{"formula": "theta-Al2O3", "sg": "#12", "case": "Si at the Al position neighboring a vacant O site, charge 0, spin 1/2, on the Al site with 4 O at a mean 1.77 Å and the O site with 3 Al at a mean 1.79 Å, about C1 symmetry, nucleus: O with 4 Al at 1.79 to 2.01 Å, 2.01 Å from the atom with the most spin", "xc": "HSE06 hybrid DFT", "p-projected spin magnetization within the atom's PAW sphere [electrons]": 0.023}
{"formula": "wurtzite AlN", "sg": "P63mc", "case": "Ga on Al's site next to Li on Al's site, charge -1, spin 1/2, about Cs symmetry, nucleus: Li with 4 N at 1.95 to 2.36 Å, part of the defect, 2.36 Å from the atom with the most spin", "xc": "HSE06 hybrid DFT", "p-projected spin magnetization within the atom's PAW sphere [electrons]": 0.001}